Calculated properties

HfZrRuCo (110) surface (F-43m), slab thickness = 4.5 Å | EV93 | vacuum work function: 3.41 eV
TiCu2Al (P63/mmc), (10-10) surface, 10.6 Å film | r2SCAN meta-GGA | vacuum work function: 3.88 eV
Ti2Ir3Sn2 (11-20) surface (R3m), slab thickness = 8.8 Å | DFT (PBEsol) | vacuum work function: 4.35 eV
ScZnSn (010) surface (Pnma), slab thickness = 8.6 Å | r2SCAN+D3(BJ)-ATM | vacuum work function: 4.30 eV
Fe8Co2Si (100) surface (C2/m), slab thickness = 13.7 Å | HSE06 hybrid DFT | vacuum work function: 4.13 eV
Ti2TaMo3 (P3m1), (11-20) surface, 9.1 Å film | DFT (PBEsol) | vacuum work function: 4.64 eV
NbTe2 (P63/mmc), sheet, 3 layers | rev-vdW-DF2 | vacuum work function: 4.86 eV
BaMgZn2Ga2 (11-20) surface (P-3m1), slab thickness = 4.4 Å | DFT (PBEsol) | vacuum work function: 3.79 eV
GaBiTe2 (R-3m), (10-10) surface, 3.8 Å film | TASK | vacuum work function: 4.50 eV
Pt5In (010) surface (Cmmm), slab thickness = 17.9 Å | r2SCAN meta-GGA | vacuum work function: 5.54 eV
Zr2Ti2CN3 (11-20) surface (R3m), slab thickness = 6.3 Å | DFT (PBEsol) | vacuum work function: 3.20 eV
La2Zn2In (100) surface (P4/mbm), slab thickness = 14.4 Å | AM05 | vacuum work function: 2.08 eV
HfTa2C2 (010) surface (Immm), slab thickness = 4.3 Å | r2SCAN meta-GGA | vacuum work function: 3.73 eV
CaAu2Si2 (100) surface (I4/mmm), slab thickness = 12.9 Å | PBEsol+D3(BJ) | vacuum work function: 4.31 eV
MoIr5 (C2/m), (010) surface, 7.7 Å film | r2SCAN+D3(BJ)-ATM | vacuum work function: 5.23 eV
Ta5Pt (110) surface (C2/m), slab thickness = 6.3 Å | BEEF-vdW | vacuum work function: 4.09 eV